Calculated properties

When gaseous CClBr3 (name: tribromochloromethane) is calculated with B2GP-PLYP-D3(BJ)//ωB97X-D3(BJ) (remark: not checked against measurements; the ion is at best metastable), the adiabatic ionization energy (the cation is rearranged) is 10.07 eV.
We ran PBEsol on HSE06 geometries on an O vacancy with added 2 H (charge +4; 5.7 Å into the amorphous In3GaZn2O8 from the interface; nearest its centre are O at 1.4 Å, In at 1.8 Å and In at 2.1 Å) in a stack of amorphous Al$_{2}$O$_{3}$ on an amorphous In$_{3}$GaZn$_{2}$O$_{8}$ substrate (remark: atoms' shifts narrowly missed their lab check; one small model of the interface; includes a wider rearrangement of the stack; the passivant doesn't stay bonded at the defect; the defect has rebonded away from its first site) and found that its initial-state O 1s binding-energy shift caused by the defect (one atom 1.4 Å from the defect's centre) is 1.90 eV, its initial-state In 3d binding-energy shift caused by the defect (one atom 1.8 Å from the defect's centre) is 1.08 eV, its initial-state In 3d binding-energy shift caused by the defect (one atom 2.1 Å from the defect's centre) is 1.22 eV, its initial-state O 1s binding-energy shift caused by the defect (one atom 2.6 Å from the defect's centre) is 1.05 eV, its initial-state O 1s binding-energy shift caused by the defect (one atom 3.0 Å from the defect's centre, the lower in value of 2 sorts there) is 0.88 eV and its initial-state O 1s binding-energy shift caused by the defect (one atom 3.0 Å from the defect's centre, the higher in value of 2 sorts there) is 2.38 eV.
When solid Ti(C13H14Si)(NMe2)2 (C13H14Si has SMILES c1c[cH-]c([Si]2(c3cc[cH-]c3)CCC2)c1) (molecular crystal, space group P-1, 2 formula units per primitive cell, hypothetical packing copied from the Zr analogue) is calculated with PBE0-D4//rev-vdW-DF2 (remark: the same calculation in rev-vdW-DF2 missed its lab check on differences between like compounds), the static sublimation energy (no vibrations) is 105.0 kJ/mol, the sublimation enthalpy at 298 K (estimated as the static energy minus 2RT) is 100.1 kJ/mol and the D4 dispersion part of the static sublimation energy is 126.6 kJ/mol.
We ran r2SCAN-D4//ωB97X-D3(BJ) on the gas-phase dissociative ionization e⁻ + AlH2(hmds) → AlH2 + hmds⁺ (rearranged) + 2 e⁻ (hmds: bis(trimethylsilyl)amido) (remark: not checked against measurements) and found that its thermochemical threshold energy at 0 K is 10.26 eV.
We ran HSE06 on r2SCAN geometries on a Zn atom (neighbours O at 1.89, 1.91, 2.16 and 2.36 Å; H at 1.88 Å; nearest metal In at 3.17 Å; 1.86 Å from the defect) at an O vacancy holding one H (charge +1; as H on metal; the missing O was bonded to 1 In and 3 Zn; nearest metals Zn at 1.9 Å, In at 1.9 Å, Zn at 2.1 Å, Zn at 2.6 Å and Zn at 3.3 Å) in amorphous In-Zn oxide (In:Zn = 1:1) (remark: such values missed their lab check; a learned potential made the glass) and found that its quadrupole coupling C_Q of ⁶⁷Zn is -32.5 MHz and its field-gradient asymmetry η is 0.46.
When the reaction Si-N + NH3 → Si-NH2 + H-N of one molecule with one Si-N bond in hydrogenated amorphous silicon carbon nitride (SiCN:H) with 21 at.% H (model composition Si$_{46}$N$_{32}$C$_{26}$H$_{28}$) (one typical scissile bond of 1.73 Å, first coordination shell of the attacked Si: 1 H, 2 N, 1 C, of the leaving N: 3 Si at 123° and 126° from the bond) is calculated with rev-vdW-DF2 on r2SCAN+rVV10 geometries (remark: barely checked against measurements; the glass is a bond-switching model; other bonds change too; this glass's gap and easiest reactions may be those of defects; probably about 0.2 eV too low, to judge by coupled cluster on molecules; includes the molecule's move from another atom, where it may react more easily; the attacked bond doesn't fully break), the activation barrier (from the molecule's lowest state beside the bond) is 1.08 eV.
We ran r2SCAN+rVV10 on hexagonal wurtzite AlN having Mg on 12.5% of its cation sites and compensating vacancies on 4.17% of its N sites (zero external stress, random alloy modelled by one Al$_{42}$Mg$_{6}$N$_{46}$ SQS) (remark: not checked against measurements) and found that its lattice constant a is 3.147 Å and its lattice constant c is 5.002 Å.
We ran r2SCAN+rVV10 on Al(iBu)3 adsorbed on hydroxylated α-Al2O3(0001), with 15.3 bridging OH per nm² (molecular adsorption, coverage 0.73 nm⁻²) and found that its shortest bond from adsorbate Al to surface O is 1.95 Å and its largest change in Al-C bond length on adsorption is 0.060 Å.